Computed values

Formula, Symmetry, Case, Functional, Remark, Result
Co4Ni5PtCu2, I4/mmm, -, r²SCAN, -, density of states within about 0.4 eV of the Fermi energy 0.795 states/eV per atom; degree of spin polarisation around E_F -64.50 %; highest Γ-point phonon frequency of the simulation cell 282.6 1/cm; largest local magnetic moment (spin contribution) 2.031 μB; mixing enthalpy with respect to P4/mmm Co2Pt3Cu and P4/mmm Co2Ni3Cu 1.062 meV/atom
Hf3Se5Te3Ti, P3m1, pressurized to 4 GPa, HSE06, -, density of states within about 0.4 eV of the Fermi energy 0.202 states/eV per atom
Bi2Pd, C2/m, -, WC, -, density of states within about 0.4 eV of the Fermi energy 0.432 states/eV per atom
CoGe4Ir3, Pm, -, r²SCAN, -, density of states within about 0.4 eV of the Fermi energy 0.566 states/eV per atom; highest Γ-point phonon frequency of the simulation cell 275.6 1/cm; mixing enthalpy with respect to Pnma CoGe and Pnma IrGe 6.001 meV/atom
Te8Ti3Zr, R-3m, -1% [1-100] uniaxial strain, HSE06+D3(BJ), -, density of states within about 0.4 eV of the Fermi energy 0.246 states/eV per atom
AgF8Sc2, C2/m, -, HSE06, -, density of states within about 0.4 eV of the Fermi energy 0.192 states/eV per atom
SSnTe7Zr3, P3m1, -, rev-vdW-DF2, -, density of states within about 0.4 eV of the Fermi energy 0.388 states/eV per atom
α-ZrSi, Pnma, -, r²SCAN, -, density of states within about 0.4 eV of the Fermi energy 0.292 states/eV per atom
PbPtS, Pca2_1, -, PBEsol, -, density of states within about 0.4 eV of the Fermi energy 0.175 states/eV per atom; VRH shear modulus G 52.61 GPa; modulus of elasticity (Hill average) 137.5 GPa; isotropic Poisson ratio (VRH) 0.306; polycrystalline longitudinal sound velocity 3.968 km/s; isotropic aggregate V_S 2.096 km/s
Ge3SiTa4Ti4, Amm2, (100) plane strained biaxially by -1.2%, PBEsol, -, density of states within about 0.4 eV of the Fermi energy 0.599 states/eV per atom; E_strain 5.936 meV/atom; ⟨σ_∥⟩ (tension positive) -4.902 GPa
Ag, Fm-3m, -, HSE06, -, density of states within about 0.4 eV of the Fermi energy 0.235 states/eV per atom
Fe4ScTi, F-43m, -, PBEsol, doubtful, density of states within about 0.4 eV of the Fermi energy 0.922 states/eV per atom; degree of spin polarisation around E_F -4.08 %; largest local magnetic moment (spin contribution) 1.668 μB
TaVSi2P2, P4mm, -, HSE06, -, density of states within about 0.4 eV of the Fermi energy 0.165 states/eV per atom; highest Γ-point phonon frequency of the simulation cell 567.1 1/cm
As4Au2Ba3Cu2, P-3m1, -, TASK, -, density of states within about 0.4 eV of the Fermi energy 0.397 states/eV per atom
La6As2PSb3, C2/m, -, HISS, -, density of states within about 0.4 eV of the Fermi energy 0.072 states/eV per atom; mixing enthalpy with respect to R-3m La2AsSb and R-3m La2PSb 1.095 meV/atom
Nb10FeRe, I4/mmm, -, WC, -, density of states within about 0.4 eV of the Fermi energy 0.985 states/eV per atom; degree of spin polarisation around E_F 2.35 %; largest local magnetic moment (spin contribution) 1.250 μB